crystal, space group, theory, formation energy [eV/atom]
NaIr2P2, I4/mmm, r2SCAN, -0.6
SnCdNi₂Er₄, No. 140, r2SCAN, -0.6
KVO₄H₂, No. 4, r2SCAN, -1.9
OsBa₂H₆, No. 225, r2SCAN, -0.7